## NiCoF6 (space group P2_1/c)
r²SCAN+U results
heat of formation: -1.96 eV atom⁻¹

## KNa5Bi2 (space group I4_1/amd)
r²SCAN+rVV10 results
cell volume per atom: 28.5 Å^3/atom

## Cs2Rb2ZnP2 (space group R-3m)
HSEsol results
theoretical E_gap: 1.36 eV

## LiGaSe2 (space group I-42d)
DD-RSH-CAM with spin-orbit coupling results
theoretical lowest direct band-to-band transition energy minus band gap in DD-RSH-CAM: 0.00 eV